DFT results

TASK run on O interstitial close to the Si(110)/SiO2 interface, 4.8 Å into the amorphous SiO2 from interface 1, bonded to 2 Si at charge 0, bonded to 2 Si at charge -2 (remark: one site in one model; shallow levels aren't counted; the defect moves or rebonds away from this site; its depth differs with its charge) finished: stable charge across the gap of Si = -2 e